the gas-phase reaction BCl2(OiPr) → BHCl2 + Me2CO by r²SCAN-D4//PBE0-D3(BJ) (remark: not checked against measurements) => one-step activation enthalpy at 298 K 198.3 kJ mol⁻¹
vacuum-separated HfO₂ (001) slab containing 3 cation layers and constructed from the monoclinic structure (space group P21/c), bare surfaces by r²SCAN+rVV10 (remark: the same calculation in HSE06 missed its lab check; it may have no barrier to the lower form; only metastable; the k-mesh can miss a band edge) => bulk-referenced IP of the surface with the higher vacuum energy 7.85 eV, ionisation energy I from bulk Ev at the face with lower E_vac 7.62 eV
regular O atom near the a-HfO₂/a-InGa₃Zn₂O₈ interface, 0.9 Å into the amorphous HfO2 from interface 2, total charge +1, reaction: O-H → H on another O, sought towards the channel's middle by HSE06 + transition-state theory with a kT/h prefactor (remark: one path at one site in one model; not checked against measurements) => zero-point-corrected log10 of the reverse reaction rate in s⁻¹ at 125 °C 5.5, zero-point-corrected log10 of the reverse reaction rate in s⁻¹ at 400 °C 8.8
cyclo[C(CH₂CH₃)CH₂CH₂CH₂CH₂CH]_ads → cyclo[C(CH₂CH₃)CH₂CH₂CH₂CHCH]_ads + H_ads at the ruthenium (101̄1) surface by rev-vdW-DF2 => C-H bond length in the transition state (breaking bond) 1.41 Å, modulus of the imaginary harmonic frequency of the transition structure on a rigid slab 722 cm⁻¹, total net Bader charge of the adsorbed species in the TS geometry -0.25 e, zero-point energy correction to the forward activation energy -0.12 eV
an isolated pair of neutral Rb and Nb atoms, lowest electronic state found, relative to the separate atoms by scalar-relativistic ωB97M-V (remark: not checked against measurements) => interatomic potential at 2.2 Å 1.360 eV, interatomic potential at 2.4 Å 0.482 eV, interatomic potential at 2.6 Å -0.127 eV, interatomic potential at 2.8 Å -0.571 eV
O-decorated interface (2.8 O/nm²) between two C40 VSi₂(0001) crystals, stacking from bottom to top, close-packed rows parallel by r²SCAN + Landauer transport (remark: this method missed its lab check on sharp joins of pure metals; an idealized interface; its magnetic state is unsure) => specific resistance 1.85 fΩ m², mean reflection coefficient for electrons 42.3 %, ballistic Landauer conductance per unit area 0.2288 ×10¹⁵ S/m²
TiAl [P4/mmm, #123], boron hopping between interstitial positions, fastest direction: [001], at 1 bar B₂H₆ and 1 bar H₂, dilute limit, compound formation neglected by RPBE + harmonic transition-state theory on rescaled r²SCAN geometries and vibrations (remark: not checked against measurements; run without spin, though r2SCAN would give the crystal moments; beyond the dilute limit, so only a formal value) => log₁₀ of the permeability Φ (atoms m⁻¹ s⁻¹) at 100 °C 0.2, log₁₀ of the permeability Φ (atoms m⁻¹ s⁻¹) at 400 °C 12.7, log₁₀ of the permeability Φ (atoms m⁻¹ s⁻¹) at 800 °C 18.7
OH-terminated amorphous Al₂O₃ (7.2 OH nm⁻²), reaction O-H* + MoF6 → O-MoF5* + HF at a full inhibitor layer of acetic acid (bound by AcOH + OH* → C2H3O2* + H2O; 5.4 per nm²), 1.11 nm² slab cell, gas phase at 10 Pa by transition-state theory on HSE06-D3(BJ)//r²SCAN+rVV10 (remark: not checked against measurements; from a constrained structure, not a true saddle; one patch of a glass that a learned potential made; the constraint may raise the top; the reference layer relaxed to a lower form; the slab has a lower form; the true top may be higher; with estimated vibrations) => log10 of net reaction events per site per second at 250 °C, disregarding competing reactions -28.3, log10 of net reaction events per site per second at 400 °C, disregarding competing reactions -22.3, log10 of net reaction events per site per second at 550 °C, disregarding competing reactions -18.4
gas-phase reaction Co(MeCp)(chd) + H2 → CoH(chd) + MeCpH, chd: 1,3-cyclohexadiene by r²SCAN-D4//PBE0-D3(BJ) (remark: not checked against measurements) => reaction enthalpy at 298 K 239.4 kJ mol⁻¹
gas-phase reaction Nb(NtBu)Cl3 → Nb(NtBu)Cl2 + Cl by a collision-limit estimate on PBE0-D3(BJ) (remark: not checked against measurements) => common logarithm of an upper bound on the high-pressure-limit rate constant in s⁻¹ at 200 °C -30.6, common logarithm of an upper bound on the high-pressure-limit rate constant in s⁻¹ at 300 °C -22.1, common logarithm of an upper bound on the high-pressure-limit rate constant in s⁻¹ at 400 °C -16.1
Si2N2O [Cmc21], Sn on Si's site, charge -1, spin 1/2, about C1 symmetry, nucleus: Si with 1 O at 1.64 Å and 3 N at 1.66 to 1.72 Å, 3.09 Å from the atom with the most spin by HSE06 (remark: this charge is never the stable one; the isotropic part lacks core polarization) => isotropic hyperfine interaction with the ²⁹Si nucleus 6.20 MHz, anisotropic ²⁹Si hyperfine constant b (A∥ = a + 2b) -0.87 MHz
gaseous CFI3, name: fluorotriiodomethane by ωB97X-D3(BJ) => zero-point energy 0.235 eV, ω_min (harmonic) 104 cm⁻¹, maximum harmonic vibrational wavenumber 1075 cm⁻¹
a-InGaZnO (In:Ga:Zn = 1:3:6), In atom (bonded to 5 O at 2.05 to 2.25 Å), sample 2, generated by quenching, no defect introduced by LAK on r²SCAN geometries (remark: such values missed their lab check, which had only other elements; a learned potential made the glass; the sign means little, as η is near 1) => ¹¹⁵In quadrupole coupling C_Q (eQV_zz/h) -175 MHz
gaseous AgCl(CO), name: carbonylchlorosilver by binary-encounter-Bethe (BEB) theory on Hartree-Fock orbitals with an ωB97M-V threshold (remark: not checked against measurements; Hartree-Fock's electronic state may differ from DFT's) => total electron-impact ionization cross section Q_ion(10 eV) 0.0211 Å², total electron-impact ionization cross section Q_ion(12 eV) 0.769 Å², total electron-impact ionization cross section Q_ion(15 eV) 1.97 Å², total electron-impact ionization cross section Q_ion(20 eV) 4.04 Å², total electron-impact ionization cross section Q_ion(30 eV) 7.22 Å², total electron-impact ionization cross section Q_ion(50 eV) 9.96 Å²
gas-phase dissociative ionization e⁻ + Sn(O)Me → SnMe + O⁺ + 2 e⁻ by r²SCAN-D4//ωB97X-D3(BJ) (remark: not checked against measurements) => minimum energy thermochemically required for the reaction at 0 K 17.63 eV
Sc₃GaC [Pm3̄m, #221], cell and coordinates from the r²SCAN meta-GGA by r²SCAN with spin–orbit coupling (remark: its Fermi surface is small, so slight doping could change this greatly) => resistivity–mean free path product, constant-λ approximation 253 ×10⁻¹⁶ Ω m²